DFT results

Task: estimate the r²SCAN with semicore states result for an In atom (bonded to 6 O at 2.11 to 2.45 Å) in amorphous InGaZnO4 (cooled at 270 K/ps) (defect-free, quenched sample 8) (remark: such values missed their lab check, which had only other elements; a learned potential made the glass).
Answer: ¹¹⁵In C_Q -240 MHz